Computed values

Task: estimate the hybrid DFT (HSE06) result for Ca3SbN (P6_3/mmc, #194).
Answer: net magnetization 0.00 μB per atom

Q: What does DFT (r2SCAN) give for ZrNbS6 (Pm)?
A: The net magnetization is 0.00 μB per atom.

Q: What does DFT (r2SCAN) give for Be5Pd3 (P4/mmm, #123)?
A: The net magnetization is 0.00 μB per atom.

Task: estimate the DFT (r2SCAN) result for MoSc2C2N (Immm, #71).
Answer: net magnetization 0.00 μB per atom